compound  case  theory  remark  result
ScCp3 adsorbed on α-cristobalite SiO2(101) with 4.9 single silanols per nm²  coverage 0.61 per nm², intact  ωB97M-V//r2SCAN+rVV10  the same calculation in r2SCAN+rVV10 missed its lab check; partly dissociated, with a bond stretched by over 18%  adsorption energy, negative when adsorption is favourable -1.28 eV
N2 adsorbed on Mo(110) precovered with 12.5 NH per nm²  1.12 nm² cell  rev-vdW-DF2  this method missed its lab check on clean surfaces  surface binding energy of the adsorbate, E_b (negative if bound) -0.58 eV; ΔE_ads relative to the clean surface (positive = weaker adsorption) 1.02 eV
C2H6 adsorbed on the (131) surface of C54-phase TiSi2 with mixed Si/Ti termination (lattice parameters a < b < c)  -  RPBE//rev-vdW-DF2  the same calculation in rev-vdW-DF2 missed its lab check  surface binding energy of the adsorbate, E_b (negative if bound) -0.05 eV; ΔE_form (ref. CH4(g) and H2(g)) 0.77 eV
SiH3 on fluorinated monoclinic HfO2(-111) with 18.3 F/nm²  0.76 intact molecules per nm²  HSE06-D3//r2SCAN+rVV10  not checked against measurements; the surface is metastable, as it has a lower form; a bond of the surface opens  adsorption energy, negative when adsorption is favourable -1.07 eV
Hf(OiPr)4 adsorbed on Si(100)-(2×1), with one OH and one H on each dimer, and every OH on the same side of the row  0.42 intact molecules per nm²  rev-vdW-DF2//r2SCAN+rVV10  not checked against measurements; counts from the monomer, though the vapour can be largely dimers  adsorption energy, negative when adsorption is favourable -1.29 eV
Ru(CH2CHCH2)2(cod) adsorbed on Ru(0001)  cod: 1,5-cyclooctadiene  RPBE//rev-vdW-DF2  the same calculation in rev-vdW-DF2 missed its lab check  surface binding energy of the adsorbate, E_b (negative if bound) 0.48 eV; formation energy referenced to solid Ru and gas-phase CH4 and H2 17.60 eV
EtCOOH adsorbed on Ir(111), with a quarter layer of O in fcc hollows (2×2)  0.98 intact molecules per nm²  rev-vdW-DF2  not checked against measurements; at best metastable, as a reacted form is lower in r2SCAN+rVV10  adsorption energy, negative when adsorption is favourable -1.09 eV
GaF3 adsorbed on hydroxylated α-Al2O3(0001), with 15.3 bridging OH per nm²  coverage 0.73 per nm², intact  ωB97M-V//r2SCAN+rVV10  not checked against measurements  adsorption energy, negative when adsorption is favourable -2.60 eV
SF6/GaN(10-10), clean surface  1.01 intact molecules per nm²  ωB97M-V//r2SCAN+rVV10  not checked against measurements; at best metastable, as a reacted form is lower in r2SCAN+rVV10  adsorption energy, negative when adsorption is favourable -0.35 eV
N2O adsorbed on hydroxylated wurtzite ZnO(0001), with 5.6 bridging OH per nm²  coverage 0.92 per nm², intact  HSE06-D3//r2SCAN+rVV10  not checked against measurements; the slab has an unscreened polarization field  adsorption energy, negative when adsorption is favourable -0.27 eV
HfCp2Cl2 adsorbed on β-Si3N4(0001) with 6.0 F and 6.0 NH per nm²  0.67 intact molecules per nm²  ωB97M-V//r2SCAN+rVV10  not checked against measurements  adsorption energy, negative when adsorption is favourable -0.80 eV
Br2 on Si0.5Ge0.5(100)-(2×1):H, one H on every dimer atom  0.82 intact molecules per nm²  HSE06-D3//r2SCAN+rVV10  not checked against measurements; one random arrangement of the alloy; at best metastable, as a reacted form is lower in r2SCAN+rVV10  adsorption energy, negative when adsorption is favourable -0.47 eV